We ran TASK on O interstitial near the amorphous SiO$_2$/amorphous InGaZnO$_4$ interface (3.2 Å into the amorphous InGaZnO4 from interface 2, bonded to 2 In + 1 O at charge +1, bonded to 3 In + 1 Zn at charge -2) (remark: one site in one model; includes a wider rearrangement of the stack; the same calculation in HSE06 missed its lab check) and found that its transition level above valence band of amorphous InGaZnO4 (0/-2) is 1.35 eV. We ran optB88-vdW//rev-vdW-DF2 on the reaction SiH3F* → SiH3* + F* on Mo(111) (remark: not checked against measurements) and found that its reaction energy (each species adsorbed separately) is -1.38 eV. When the gas-phase dissociative electron attachment e⁻ + AlMe(OAc) → Al(OAc) + CH3⁻ is calculated with ωB97M-V//ωB97X-D3(BJ) (remark: not checked against measurements), the thermochemical threshold energy at 0 K is 1.66 eV. We ran RPBE + Boltzmann transport on PdAl$_2$ (No. 225) (remark: the same calculation in r2SCAN missed its lab check) and found that its electron mean free path at 295 K, as ρλ over the phonon-limited resistivity is 11.9 nm and its current-weighted electron mean free path at 295 K is 12.6 nm. We ran r2SCAN+rVV10//rev-vdW-DF2 on the reaction Ti(N(CH3)2)2(NH2)Cl2* → Ti(N(CH3)2)2(NH2)Cl* + Cl* on N/Ti-terminated TiN(100) (remark: this method puts whole depositions too far uphill) and found that its reaction energy (each species adsorbed separately) is -0.13 eV. We ran transition-state theory on optB88-vdW//r2SCAN+rVV10 on the reaction MoOF4 → MoOF3* + F* at a full inhibitor layer of acetylacetone (enol) (bound by Hacac → C5H7O2* + ½ H2; 2.7 per nm²) on W(110) (clean surface) (1.48 nm² supercell, gas pressure 10 Pa) (remark: not checked against measurements; other bonds change too; with estimated vibrations) and found that its log10 of the reverse rate constant in s⁻¹ (400 °C) is 4.7. We ran HSE06 + Boltzmann transport with a constant mean free path on HfAuGa (No. 187) (r2SCAN-relaxed structure) (remark: not checked against measurements) and found that its transverse orbital magnetoresistance Δρ/ρ (averaged over three axes, with field times mean free path at 100 T nm) is 0.90 %, its transverse orbital magnetoresistance Δρ/ρ (averaged over three axes, with field times mean free path at 1000 T nm) is 47 %, its longitudinal orbital magnetoresistance Δρ/ρ (averaged over three axes, with field times mean free path at 100 T nm) is 0.35 % and its longitudinal orbital magnetoresistance Δρ/ρ (averaged over three axes, with field times mean free path at 1000 T nm) is 12 %. We ran r2SCAN with semicore states on an O atom (bonded to 2 In and 2 Zn at 1.95 to 2.51 Å) in a-In–Ga–Zn–O with cation ratio In:Ga:Zn = 4:2:3 (sample 1, generated by quenching, no defect introduced) (remark: such values missed their lab check; a learned potential made the glass) and found that its quadrupole coupling C_Q of ¹⁷O is -3.17 MHz. We ran GGA-PBEsol on the band of the Si-O stretch of OH bonded to Si (mixed with the bend of OH bonded to Si; wag of SiH2 bonded to two O; the lower in wavenumber of 2 such; one mode per cell) at the reacting site after the step O-H* + O-SiH3* → (O)2SiH2* + H2 (earlier: SiH3(NiPr2) binds at O-H and loses NiPr2 as HNiPr2) on amorphous SiO2 with 4.1 OH per nm² (1.5 nm² cell) (remark: one small patch, and a learned potential made the glass; the product may have lower forms) and found that its mean length of the stretching bonds is 1.614 Å. We ran PBEsol ΔSCF on HSE06 geometries on an O atom (bonded to 2 Si at 1.62 to 1.64 Å with an angle of 138°; 2.7 Å from the defect's centre; 0.5 Å into the Si from the interface) at interstitial H (charge +1; 2.5 Å into the Si from the interface) in a stack of Si(001)–SiO$_2$ interface model 2 (remark: atoms' shifts narrowly missed their lab check; one small model of the interface) and found that its core-level O 1s binding-energy shift (relative to the same atom without the defect) is 0.56 eV, its initial-state part of the O 1s shift (relative to the same atom without the defect) is 0.63 eV and its final-state (screening) part of the O 1s shift (relative to the same atom without the defect) is -0.07 eV. We ran transition-state theory on RPBE//r2SCAN+rVV10 on the etch step (*Si)2GeCl2 + HCl(g) → (*Si)GeCl3 + *SiH (HCl breaking the Ge-Si back bond; once the site has reacted with 1 Cl2) on Si$_{0.5}$Ge$_{0.5}$(100)-(2×1) with one Cl per dimer atom (initial Ge site coordination: 2 Cl at 2.14/2.24 Å + 2 Si at 2.37/2.46 Å, A$_{cell}$ = 1.22 nm²) (remark: r2SCAN+rVV10 missed its lab check on barriers; includes the strain of a crowded layer; one random arrangement of the alloy) and found that its log10 of the rate of crossing the barrier in s⁻¹ (from the gas at 1 Torr, per free site, 25 °C) is -23.7, its log10 of the rate of crossing the barrier in s⁻¹ (from the gas at 1 Torr, per free site, 250 °C) is -12.1 and its log10 of the rate of crossing the barrier in s⁻¹ (from the gas at 1 Torr, per free site, 600 °C) is -5.7. We ran harmonic transition-state theory on r2SCAN+rVV10//rev-vdW-DF2 on the reaction IrCl(CO)$_3$* + Si* → Ir(CO)$_3$* + SiCl* on the Ir(111) surface (remark: the same calculation in rev-vdW-DF2 missed its lab check on barriers) and found that its log10 of the forward rate constant in s⁻¹ (200 °C, per site at unit coverages) is 7.2, its log10 of the forward rate constant in s⁻¹ (300 °C, per site at unit coverages) is 8.2, its log10 of the forward rate constant in s⁻¹ (400 °C, per site at unit coverages) is 8.9 and its log10 of the backward rate constant in s⁻¹ (300 °C, per site at unit coverages) is 1.7. We ran r2SCAN+rVV10 on the reaction SiHCl(g) → SiHCl* (addition to dangling bonds; the Si atom bridges the two sites) at the two atoms of one dimer (bare Si and bare Si) on otherwise Cl-covered Si(001)-2×1 (2.36 nm² cell) and found that its change in the cell's outward dipole (with the products adsorbed, from the surface before the step) is 0.09 e Å. When N$_2$H$_4$/monolayer MoS$_2$, freestanding (molecular adsorption, coverage 0.72 nm⁻²) is calculated with r2SCAN+rVV10 (remark: not checked against measurements), the adsorption energy (negative if bound) is -0.28 eV. We ran r2SCAN+rVV10 on NH$_2$ on the 0.25 ML hcp-O (2×2) precovered Ru(0001) surface (molecular adsorption, coverage 0.99 nm⁻²) (remark: not checked against measurements) and found that its adsorption energy (negative if bound) is -3.06 eV. We ran B2GP-PLYP-D3(BJ)//ωB97X-D3(BJ) on the gas-phase dissociative ionization e⁻ + LaCl3(NHMe2) → LaCl2(NHMe2)⁺ + Cl + 2 e⁻ (remark: not checked against measurements) and found that its thermochemical threshold energy at 0 K is 10.69 eV.